formula	space group	system	theory	remark	mean outward NN displacement Δr around the defect [Å]	maximum host-atom displacement [Å]
Ni₄GeSi	#31	Si_Ni× center (site 4 of 4), 24-atom cell	DFT-PBEsol	-	-0.013	0.304
Ga₄AlAs₅	#82	Al_As× center (next to 1 Al and 3 Ga), 30-atom cell	DFT-PBE	-	0.034	0.104
MgZnTe2	P3m1	neutral Zn vacancy (site 2 of 2), 32-atom cell	DFT-PBE	-	-0.065	0.295
Mn₂OS	#166	V_O× center, 28-atom cell	DFT-PBEsol	not the ground state	-0.097	0.098
YLuSe₂F₂	#166	V_F× center, 24-atom cell	DFT-PBE	-	-0.261	0.639
beta-bismuth tetratitanate	-	V_Bi× center, 34-atom cell	DFT-PBE	-	0.298	0.632
Ge₄SSe₇	#5	V_Ge× center (next to 4 Se), 36-atom cell	DFT (r2SCAN)	-	-0.607	1.009
diamond-cubic germanium	#227	V_Ge× center, 32-atom cell	DFT-PBEsol	-	-0.400	0.400
AlGaPAs	Pmm2	neutral As-on-P antisite, 32-atom cell	DFT-PBEsol	-	0.066	0.069
Li₅Sn₂	#166	V_Li× center (next to 5 Li and 3 Sn), 28-atom cell	DFT (r2SCAN)	-	-0.152	0.242
rock salt sodium chloride	#225	V_Cl× center, 32-atom cell	DFT-PBEsol	-	-0.004	0.004
Na₃H₆VO₇	#146	v_O× center (4-fold site), 34-atom cell	DFT-PBE	-	0.259	0.259
YSc₆AlN₈	#12	V_N× center (next to 1 Al, 4 Sc and 1 Y), 32-atom cell	DFT-PBE	-	0.087	0.099
GeSi2N4	Cc	neutral Si vacancy (site 1 of 2), 28-atom cell	DFT-PBEsol	-	0.083	0.208
MnO2	P42nm	neutral Mn vacancy, 36-atom cell	DFT (r2SCAN)	-	0.113	0.185
Mg2CdHgTe4	Pm	neutral Te-on-Hg antisite, 32-atom cell	DFT (r2SCAN)	-	0.213	0.298
HfTiSi4	Amm2	neutral Si vacancy (site 2 of 4), 30-atom cell	DFT-PBEsol	-	-0.042	0.256
Hg-1223 (HgBa₂Ca₂Cu₃O₈)	-	Cu_Ca× center, 32-atom cell	DFT-PBE	-	0.030	0.228
CdHgSSe	#160	Hg_Cd× center, 28-atom cell	DFT-PBEsol	-	0.018	0.019
Mg₂TiGeO₆	#146	Mg_Ti× center, 40-atom cell	DFT-PBE	-	0.086	0.116
Sn₂Si₃Ge₅	#8	Ge_Si× center (site 1 of 2), 30-atom cell	DFT (r2SCAN)	-	0.042	0.043
ilmenite-type MgMnO₃	-	V_Mg× center, 40-atom cell	DFT-PBEsol	-	0.103	0.171
zinc-blende CdSe	F-43m	neutral Cd vacancy, 32-atom cell	DFT-PBE	-	-0.178	0.178
Ge3Si11	R3m	neutral Ge vacancy (next to 3 Ge and 1 Si), 42-atom cell	DFT-PBEsol	-	-0.536	1.891